Calculations on rhombohedral Na$_{3}$(CO$_{3}$)F (R$\bar{3}$c) with r2SCAN + SOC yield a valence-band spin-splitting energy of 0.00 meV, a linear-in-k valence-band spin-splitting parameter of 0.00 eV Å, a spin splitting of the conduction band of 0.00 meV and a conduction band spin splitting parameter α$_{c}$ of 0.00 eV Å.
Calculations on tetragonal CaC$_{4}$O$_{4}$ (calcium squarate) (I4$_{1}$/amd) with DFT (r2SCAN) yield a Pugh ratio (K/G) of 3.63, a compressional wave velocity of 6.69 km/s, a shear wave velocity of 3.00 km/s, a mean sound velocity v$_{m}$ of 3.39 km/s, a T$_{Debye}$ of 424 K and a κ$_{ph}$,min of 1.2 W m⁻¹ K⁻¹.
Calculations on TaRh2Au (Pmmn) with DFT (r2SCAN) yield a ρλ product along the least favorable axis of 22.3 ×10⁻¹⁶ Ω m².
With r2SCAN+U shifted to the HSE06 gap, we obtain for Sr2NiPoO6 (C2/m) a static refractive index n(0) of 2.26, an electronic dielectric constant of 5.13, a RI at 589 nm of 2.54, a long-wavelength refractive-index anisotropy of 0.043, a Δn(589 nm) of 0.080 and a direct optical absorption onset E$_{onset}$ at 1 μm⁻¹ of 2.19 eV.
With r2SCAN+rVV10, we obtain for CrSBr (Pmmn) an electron occupation of the 3d subshell per chromium atom of 4.7, a mean energy of the filled chromium 3d states measured from the valence band edge of -2.28 eV, an electron occupation of the 3p subshell per sulfur atom of 4.6, a mean energy of the filled sulfur 3p states measured from the valence band edge of -3.18 eV, an electron occupation of the 4p subshell per bromine atom of 5.4 and a mean energy of the filled bromine 4p states measured from the valence band edge of -2.66 eV.
Calculations on NiPt2In4 (R-3m) with DFT (r2SCAN) yield a C11 of 117 GPa, a C12 of 92.4 GPa, a C13 of 97.3 GPa, a C33 of 153 GPa, a C44 of 39.1 GPa and a C14 of 5.2 GPa.
With DFT (r2SCAN), we obtain for orthorhombic CoRh$_{5}$Ga$_{6}$ (Immm) a logarithmic derivative of the magnetic moment with respect to volume of 2.08 and a B of 200 GPa.
With r2SCAN+rVV10, we obtain for monoclinic Rb$_{2}$Mg$_{2}$S$_{3}$ (C2/m) a V/N of 27.2 A^3/atom.